Calculated properties

Within r2SCAN, an O atom (neighbours Ga at 1.82 Å (which has 4 O), In at 2.10 Å (4 O), In at 2.12 Å (5 O); 3.36 Å from the defect) at an O vacancy with one H 3.8 Å away (charge 0; as H on metal; the missing O was bonded to 1 In and 2 Zn; the metals nearest to the vacant site are Zn at 1.8 Å, In at 1.9 Å, Zn at 2.1 Å, Zn at 2.5 Å and Zn at 3.2 Å) in amorphous InGaZnO4 of low density (5.24 g/cm³) (remark: not checked against measurements; a learned potential made the glass; this form is never the stable one in HSE06) is found to have a contact hyperfine parameter for O-17 of -56.3 MHz, a ¹⁷O hyperfine principal value (smallest in magnitude) of -45.4 MHz, a principal value of A(¹⁷O) with the second-largest magnitude of -45.4 MHz and a largest-magnitude principal value of the ¹⁷O hyperfine tensor of -78.0 MHz.